Computed values

monoclinic Hf2P6Y3Zr (C2/m) | BEEF-vdW | density of states within about 0.4 eV of the Fermi level: 0.361 states/eV per atom | energy of mixing from YHfP2 and YZrP2 in the R-3m structure: -0.411 meV/atom